With AM05, we obtain for NiAu3 in P4/mmm (-1.5% biaxial strain in the (001) plane) a theoretical E_g of 0.00 eV.
With DFT-PBEsol, we obtain for Ag4ScY in C2/m (+1.5% biaxial strain in the (010) plane) a theoretical E_g of 0.00 eV.